PET-MAD-S 1.6 (machine-learned potential) gives orthorhombic Ag₄Zn (Immm, no. 71) (remark: without LO-TO splitting) a top zone-centre optical mode of 157 1/cm.
HSE predicts that La2Co3Ge (R-3m) (on the lattice of La2Rh3Ge) (remark: without LO-TO splitting) has a top zone-centre optical mode of 178 1/cm.